DFT results

| crystal | symmetry | system | theory | energy per atom referenced to the P-43m atomic arrangement [meV per atom] |
|---|---|---|---|---|
| ordered Hg0.75Zn0.25S | No. 38 | chemically ordered, Imm2 | DFT (PBEsol) | 11.20 |